## monoclinic PbAs (C2/m)
rev-vdW-DF2 results
density of states within about 0.4 eV of the Fermi level: 0.271 states/eV per atom

## tetragonal ordered Sr0.5Ca0.5InAlTe4 (P422)
HSE06 results
theoretical smallest direct gap: 1.700 eV
hole mass (harmonic mean over directions): 0.534 m_e

## triclinic Ti10ON (P-1), +1% [001] uniaxial strain
r²SCAN results
density of states within about 0.4 eV of the Fermi level: 0.777 states/eV per atom
energy relative to the unstrained cell: 0.974 meV/atom
uniaxial stress, positive in tension: 1.937 GPa

## orthorhombic ordered CuIn0.25Ga0.25Al0.5S2 (Amm2)
PBEsol results
volume: 18.7 Å³/atom